Simulation summary

1T-HfSe2 (space group P-3m1), -3.6% biaxial strain in the (0001) plane, other dimensions held | r²SCAN+D3(BJ)+SOC | strain energy 33.23 meV atom⁻¹ | mean in-plane normal stress in the tension-positive convention -6.331 GPa
YTiNbIr2 (space group I-4m2) | GGA-PBEsol | heat of formation -0.66 eV/atom
TiTa2N (space group P4/nmm) | r²SCAN | density 12.45 g/cm3 | average nearest-neighbor distance 2.220 Å | lattice parameter along the a axis 3.159 Å | unit-cell edge length c 11.33 Å | Ta-site bond distance averaged over the first neighbor shell 2.902 Å
LuPdAs (space group Pnma) | GGA-PBEsol | average volume per atom 17.8 Å³ per atom
Cu3Au-type Pd3Sn, (001) in-plane biaxial strain of +2.4% | r²SCAN | density 11.13 g/cm3 | average nearest-neighbor distance 2.825 Å | minimum first-shell distance around Pd 2.825 Å | longest Pd bond length in the first coordination shell 2.897 Å | strain component in the direction normal to (001) -2.736 %
Rh2In3 (space group P-3m1) | HSE03 | theoretical energy gap 0.00 eV
La2AgGa3 (space group P3m1), at 1.5 GPa | r²SCAN | average volume per atom 23.5 Å³ per atom
ZrSn2Se4Te2 (space group P3m1) | rVV10 (remark: without LO-TO splitting) | top zone-centre optical mode 222 1/cm
Cs2SrGe2Se2S2 (space group C2/m) | r²SCAN (remark: without LO-TO splitting) | top zone-centre optical mode 314 1/cm
Ti4Pt (space group R-3m) | HSE | electronic density of states near the Fermi level (within about 0.2 eV) 0.809 states/eV per atom
LaRhZnGe2 (space group I-4m2) | HSE | electronic density of states near the Fermi level (within about 0.2 eV) 0.376 states/eV per atom
TaNbMoP3 (space group R3) | PET-OMAD-S (machine-learned potential) | heat of formation -0.95 eV/atom
K2CdSiS4 (space group C2) | SG4 (remark: doubtful: it includes the strain energy of another functional's geometry) | heat of formation -0.92 eV/atom
CO2 (space group Pnma), pressure: 1 GPa | HSE06+D3 | theoretical minimum vertical band gap 8.544 eV
LiLuTe2 (space group P-3m1) | r²SCAN+D3(BJ)-ATM | mean electronic dielectric constant ε∞ 7.936 | orientationally averaged refractive index in the long-wavelength limit 2.817
TaNb4 (space group I4/m) | BEEF-vdW | electronic density of states near the Fermi level (within about 0.4 eV) 1.444 states/eV per atom
CuAu-ordered InGaP2, SL with (m, n) = (1, 1) | PET-OMAD-S (machine-learned potential) | average volume per atom 22.7 Å³ per atom
Sr2Bi2O2S3 (space group C2/m) | GGA-PBEsol | average volume per atom 22.2 Å³ per atom
Sn4Ge7Si (space group P3m1), (0001) in-plane biaxial strain of -2% | BLYP | electronic density of states near the Fermi level (within about 0.4 eV) 0.207 states/eV per atom | mean in-plane normal stress in the tension-positive convention -1.997 GPa
BaCaZnAu2 (space group I-4m2) | r²SCAN-L (remark: doubtful: it includes the strain energy of another functional's geometry) | heat of formation -0.61 eV/atom
Ba2Mg4P2SbAs (space group I4mm) | HSE | theoretical energy gap 1.61 eV
InClBr2 (space group Cm) | MACE-MPA-0+D3(BJ) (machine-learned potential) | heat of formation -1.21 eV/atom
KNa5H4F2 (space group Cm) | r²SCAN+D3(BJ) (remark: doubtful) | harmonic mean of the directional hole effective masses 2.805 m0
La2Ag3Si (space group Pmm2) | SevenNet-l3i5 (machine-learned potential) | bulk modulus 64 GPa
IrPt2Al3 (space group Cmmm) | GGA-PBEsol | average volume per atom 14.0 Å³ per atom
TaOCl2Br (space group C2/m) | rVV10 | theoretical energy gap 2.65 eV
MgB2SeS3 (space group Cm) | r²SCAN | density 2.874 g/cm3 | average nearest-neighbor distance 2.039 Å | lattice parameter along the a axis 9.722 Å | b-axis lattice constant 5.273 Å | unit-cell edge length c 6.847 Å | conventional unit cell angle β 133.3 deg
Au2CaSnSe2Te2 (space group C2) | LDA (remark: doubtful: it includes the strain energy of another functional's geometry) | heat of formation -0.43 eV/atom
Sn2S2SeTe (space group P3m1) | rVV10 | electronic density of states near the Fermi level (within about 0.2 eV) 0.317 states/eV per atom | modulus of rigidity (Hill average) 12.69 GPa | Young's modulus (Voigt–Reuss–Hill average) 33.67 GPa | elastic stiffness coefficient c11 73.32 GPa | elastic stiffness coefficient c12 32.78 GPa | elastic stiffness coefficient c13 19.69 GPa
rock-salt ZrC (space group Fm-3m) | HSE | electronic density of states near the Fermi level (within about 0.2 eV) 0.097 states/eV per atom
LiZnSn (space group F-43m) | PET-OMAD-S (machine-learned potential) | heat of formation -0.03 eV/atom
ZnNi2Sb (space group Fm-3m), on the lattice of MgNi2Sb | r²SCAN | average nearest-neighbor distance 2.646 Å | mean bond length between the Zn site and its 8 nearest neighbours 2.646 Å